First-principles data

Compound & Symmetry & Case & Method & Remark & Average DOS within approximately ±0.4 eV of the Fermi level [states/eV per atom] & max. atomic spin moment m$_{s}$ [μ_B] \\
\hline
H$_2$Mn & #139 & at 10 GPa & DFT-PBEsol & not the ground state & 0.830 & 0.000 \\